Computed values

[DFT-PBEsol] monoclinic NbTaNa2Se3Te (Cm) (remark: doubtful): electron effective mass = 0.49 electron masses
[DFT (r2SCAN)] rhombohedral Pd3SbO8 (R-3m), neutral oxygen monovacancy (next to 2 Pd and 1 Sb), supercell of 24 atoms (remark: doubtful: the average over energy may be far from the value at the Fermi level itself, and can even change the other way): density of states within about 0.4 eV of the Fermi level = 0.272 states/eV per atom
[HISS] cubic AlNiRh2 (110) surface (Fm-3m), 8.3 Å thick film: work function = 4.70 eV
[DFT (r2SCAN)] orthorhombic MnCuCs2I5Cl (Fmm2): magnetic moment = 0.40 μB per atom